formula	symmetry	system	method	remark	result
clean Ru(0001) surface	-	reaction HfCl4 → HfCl3* + Cl* at a full inhibitor layer of ethanethiol (bound by EtSH → C2H5S* + ½ H2; 6.3 per nm²), simulation cell cross-section 1.57 nm²	optB88-vdW//r2SCAN+rVV10	not checked against measurements; a higher saddle may lie on the way; from a constrained structure, not a true saddle; the inhibitors move aside, over an unknown barrier	apparent activation energy relative to the separated reactants 2.72 eV; activation energy from the adsorbed state 3.15 eV; transition-state destabilization by the inhibitor (positive if raised), inhibited minus uninhibited surface at their respective best sites 4.97 eV
a single Ru adatom on bare β-Si3N4(0001)	-	-	r2SCAN+rVV10	this method missed its lab check on barriers; a lower route may have been missed; assumes that the spin changes freely along the path; the surface is metastable, as it has a lower form	ΔE_hop, easy direction 2.339 eV
Ta2Si	I4/mcm	Ta-Si divacancy	PBEsol + transition-state theory with r2SCAN vibrations	the same calculation in r2SCAN missed its lab check on diffusion in compounds	log10 of the defect diffusivity in the basal plane in cm²/s at 300 °C -13.9
threefold-coordinated Si with two C and one N neighbours and an unpaired dangling bond, near the nitrided SiO₂/4H-SiC(112̄0) interface	-	0.6 Å into the 4H-SiC from interface 2, total charge +1, reaction: Si-H + H in a bond of the channel → bare Si + H2	HSE06 + transition-state theory with a kT/h prefactor	one path at one site in one model; the bonds that change differ from those named; this method missed its lab check	common logarithm of the forward rate coefficient in s⁻¹, with zero-point correction, at 125 °C 2.3; common logarithm of the forward rate coefficient in s⁻¹, with zero-point correction, at 400 °C 6.9; common logarithm of the zero-point-corrected back-reaction rate in s⁻¹ at 125 °C -0.3; common logarithm of the zero-point-corrected back-reaction rate in s⁻¹ at 400 °C 5.3
the gas-phase reaction TiCl3(OEt) → TiCl3(OH) + C2H4	-	-	ωB97M(2)//PBE0-D3(BJ)	not checked against measurements	one-step enthalpy of the transition state relative to the reactants at 298 K 223.0 kJ/mol
polar orthorhombic (Pca21) ZrO2 with In on 3.12% of the cation sites and Nb on 3.12% of the cation sites	-	stress-free, one quasi-random Zr30InNbO64 cell, uniform polarization reversal with oxygen crossing the cation planes, through Pbcm	r2SCAN	not checked against measurements	ΔEsw (switching barrier) 140.9 meV per formula unit; total energy change on polarization reversal with the dopant configuration frozen -0.1 meV per formula unit; spontaneous polarization Ps (half the switched charge along c) 68.3 μC/cm2
La-doped layered hexagonal Al₀.₆₇Sc₀.₃₃N (16.7% of cation sites, layers held flat)	-	εxx = εyy = 0% referred to the wurtzite phase's (0001) plane, one SQS realization, Al₂₄Sc₁₆La₈N₄₈	r2SCAN+rVV10	-	effective number of nearest neighbors of Al 3.5; mean bond length at Al sites 1.883 Å; effective number of nearest neighbors of Sc 4.2; mean bond length at Sc sites 2.091 Å; effective number of nearest neighbors of La 4.1; mean bond length at La sites 2.339 Å
a-TiO₂ with a surface OH coverage of 4.1 per nm²	-	MoCl5 adsorbed on a full inhibitor layer of acetylacetone (enol) (bound by Hacac + OH* → C5H7O2* + H2O; 2.0 per nm²), less one molecule per cell,, simulation cell cross-section 1.46 nm²	r2SCAN+rVV10	one patch of a glass that a learned potential made	d_min(Cl_molecule–Ti_surface) 2.84 Å; d_min(Mo_molecule–O_surface) 2.12 Å; z(Mo, precursor) − z(top heavy atom, undisturbed layer) -0.6 Å; adsorbate net charge from Bader analysis -0.16 e
second reaction intermediate for Si–N bond cleavage by HF in the silicon nitride cluster model Si(NH₂)₃-NHSi(OH)₃ in aqueous solution	-	3 further explicit waters, etchant at 1 mol/L, associative path; at this point: adduct	B3LYP-D4/C-PCM	-	Si–N distance to the leaving group 1.885 Å; new-bond length d(Si–F) 1.700 Å; ∠(new bond, bond to LG) 89 degrees
m-ZrO₂ (P21/c) with Ge on 12.5% of cation sites, dopants filling adjacent cation planes in turn normal to the polar-phase b axis	-	Zr₂₈Ge₄O₆₄ supercell, cell shape and volume relaxed to zero stress	LDA	not checked against measurements; the monoclinic phase is strongly distorted	computed Eg (counting any defect levels) 3.6 eV
hydroxylated monoclinic ZrO₂(1̄11) surface with a bridging OH density of 4.5 nm⁻²	-	reaction O-H* + GaMe3 → O-GaMe2* + CH4 (first ligand exchange), periodic surface cell, 1.33 nm²	transition-state theory on RPBE//r2SCAN+rVV10	r2SCAN+rVV10 missed its lab check on barriers	log10 of the rate in s⁻¹ per unoccupied site for gas-phase reactant at 1 Torr crossing the barrier at 100 °C -17.3; log10 of the rate in s⁻¹ per unoccupied site for gas-phase reactant at 1 Torr crossing the barrier at 200 °C -13.9; log10 of the rate in s⁻¹ per unoccupied site for gas-phase reactant at 1 Torr crossing the barrier at 300 °C -11.7; log10 of the rate in s⁻¹ per unoccupied site for gas-phase reactant at 1 Torr crossing the barrier at 400 °C -10.1
zinc-blende SiGe	F-43m	interstitial Si, an ordered alloy, charge +1, spin 1/2, about C1 symmetry, nucleus: Si with 5 Ge at 2.37 to 2.69 Å, 4.88 Å from the atom with the most spin	HSE06	this charge is never the stable one; sensitive to the k-mesh; rough, as it's sensitive to the k-mesh; the isotropic part lacks core polarization	isotropic part of the ²⁹Si hyperfine tensor -20.8 MHz; anisotropic HF interaction constant b for ²⁹Si (defined by A∥ = a + 2b) -3.51 MHz
low quartz (silicon(IV) oxide)	-	Te-on-O substitution, total magnetic moment 1 μB for q = +3 and 2 μB for q = +2	HSE06	it has rearranged away from the named sites; an unsure charge correction; such values missed their lab check	photoluminescence linewidth at 0 K for recombination of a conduction-band electron with the defect in charge state +3 0.66 eV
MoCl₅ on the 0.25 ML fcc-O (2×2) precovered Ir(111) surface	-	coverage 0.98 per nm², reacted: split into MoCl4 (on Ir and O) and Cl (on Ir), 1 Mo-Cl bond opened	rev-vdW-DF2	not checked against measurements; other products may be lower	ΔE_ads, reactive, from the gas phase (exothermic < 0) -3.79 eV
amorphous gallium zinc oxide with an atomic Ga:Zn ratio of 5:1	-	O atom (neighbours Ga at 1.83 Å (which has 4 O), Ga at 1.87 Å (4 O), Zn at 2.01 Å (4 O); H at 2.13 Å; 2.13 Å from the defect) at interstitial H (charge 0; as H on metal; nearest metals Zn at 1.9 Å, Ga at 1.9 Å, Ga at 2.2 Å, Ga at 2.9 Å and Zn at 2.9 Å)	r2SCAN	a learned potential made the glass; this form is never the stable one in HSE06	isotropic hyperfine interaction constant of the ¹⁷O nucleus -45.6 MHz; ¹⁷O hyperfine tensor eigenvalue closest to zero -25.5 MHz; intermediate-magnitude ¹⁷O A-tensor principal component -25.7 MHz; principal ¹⁷O hyperfine coupling constant of largest magnitude -85.4 MHz
trinickel silicide	Pm3̄m	native Ni interstitial	RPBE	not checked against measurements; uses lower magnetic states in which it wasn't relaxed	effective E_f of the defect in stoichiometric material at 300 °C 3.06 eV
amorphous oxide with a metal composition of In:Ga:Zn = 3:1:1	-	In atom (neighbours O at 2.02, 2.07, 2.18 and 2.42 Å; nearest metal In at 3.15 Å; 2.07 Å from the defect) with the most spin in its sphere at an O vacancy (charge +1; the missing O was bonded to 4 In; nearest metals In at 1.9 Å, In at 2.1 Å, In at 2.3 Å, In at 2.8 Å and Zn at 3.8 Å)	HSE06 on r2SCAN geometries	a learned potential made the glass; the structure isn't a minimum in HSE06; this form is never the stable one in HSE06	s-channel spin population in the atom's projector augmented-wave sphere 0.077 electrons; l = 1 projected spin population in the atom's PAW augmentation sphere 0.065 electrons; net spin of d character in the atom's projector augmented-wave sphere 0.007 electrons
wurtzite gallium mononitride	-	N-on-Ga antisite defect, total magnetic moment 1 μB for q = +3 and 0 μB for q = +2	DD-r2SCAN	-	(+3/+2) defect level above the top of the valence band 0.60 eV; (+3/+2) defect level below the bottom of the conduction band 3.09 eV
SiGe (F-43m) with 6.25% of the Ge atoms replaced by Ga (1.5×10²¹ cm⁻³)	-	periodically doped ordered alloy, neutral impurities, r2SCAN cell parameters from before doping, excluding SOC	TASK on r2SCAN geometries	the same calculation in HSE06 missed its lab check	m_opt (pristine host, rigid-band model, equal hole density) 0.321 mₑ; bare plasma frequency ωp of the pristine host under rigid-band p-type doping to the same carrier density 2.51 eV
otherwise clean GaAs(110)	-	reaction H* + H* → H2(g) (recombinative desorption) at two top atoms that surface each other across a trough (Ga-H and As-H), 1.35 nm² cell	transition-state theory on rev-vdW-DF2//r2SCAN+rVV10	r2SCAN+rVV10 missed its lab check on barriers	log₁₀ of the first-order rate constant for barrier crossing at 400 °C, in s⁻¹ 9.5; log₁₀ of the first-order rate constant for barrier crossing at 550 °C, in s⁻¹ 10.1; log₁₀ of the first-order rate constant for barrier crossing at 700 °C, in s⁻¹ 10.6
MoOF₄ + NH₃ → Mo(NH₂)(OH)F₄ (addition, gas phase)	-	-	ωB97M-V//ωB97X-D3(BJ)	not checked against measurements	ΔHr(T = 298 K) 61.6 kJ/mol; reaction Gibbs energy ΔrG at 100 °C and 1 bar 114.2 kJ/mol; reaction Gibbs energy ΔrG at 200 °C and 1 bar 128.2 kJ/mol; reaction Gibbs energy ΔrG at 300 °C and 1 bar 142.0 kJ/mol; reaction Gibbs energy ΔrG at 400 °C and 1 bar 155.5 kJ/mol
bare TiN(100) slab	-	reaction RuCp2 → C10H9Ru* + H* (by C-H scission, with the H going to the surface's N; RuCp2 = bis(cyclopentadienyl)ruthenium) at a full inhibitor layer of pyridine (bound by pyridine → C5H4N* + ½ H2; 4.5 per nm²), less one molecule per cell,, simulation cell cross-section 1.78 nm²	optB88-vdW//r2SCAN+rVV10	not checked against measurements; a higher saddle may lie on the way; an unconfirmed saddle; other bonds change too; the inhibitors move aside, over an unknown barrier	apparent activation energy relative to the separated reactants 1.52 eV; activation energy from the adsorbed state 2.25 eV; transition-state destabilization by the inhibitor (positive if raised), inhibited minus uninhibited surface at their respective best sites 1.22 eV
monoclinic hafnium(IV) oxide	-	Mo-on-Hf substitution, charge +1, spin 1/2, about C1 symmetry, nucleus: O with 1 Mo at 2.05 Å and 3 Hf at 2.18 to 2.29 Å, 2.05 Å from the atom with the most spin	HSE06	-	isotropic hyperfine parameter a for ¹⁷O 0.81 MHz; ¹⁷O axial hyperfine parameter b with A∥ = a + 2b -3.77 MHz; CQ(¹⁷O) -2.72 MHz; EFG asymmetry parameter η 0.73; spin density integrated over the atom's Voronoi cell 0.018 electrons; local p-channel spin population (PAW-sphere projection) 0.002 electrons
amorphous InGaZnO₄	-	O atom (bonded to 2 In and 1 Zn; 2.91 Å from the defect) at an O vacancy holding two H (charge +2; as one H on metal and a hydroxyl; the missing O was bonded to 3 In and 1 Zn; nearest metals In at 2.0 Å, In at 2.3 Å, In at 2.4 Å, Zn at 2.4 Å and Zn at 3.0 Å)	r2SCAN	not checked against measurements; a learned potential made the glass; without the cell's charged background, about 0.2 eV higher per unit of positive charge; with the core hole its sign may differ	initial-state O 1s core-level shift (CLS) from the mean O binding energy in the defect-free film -0.37 eV; ΔEB(O 1s, initial state) with respect to the same site in the defect-free cell 0.24 eV